gas-phase dissociation Si(tBu)F3⁻ → SiF3 + tBu⁻ by ωB97M-V//ωB97X-D3(BJ) (remark: not checked against measurements; the ion is at best metastable; a dipole-bound anion wouldn't show in this basis) => energy change on dissociation at 0 K 3.26 eV